{"compound": "[Ge(C2O4)3]²⁻ in aqueous solution", "system": "octahedral, singlet, ligand bound by 6 carboxyl O; ligand, in any protonation state: oxalate", "method": "B3LYP-D4/C-PCM with no outer waters", "zero-point energy [kJ/mol]": 214.9, "coordination number of Ge": 6}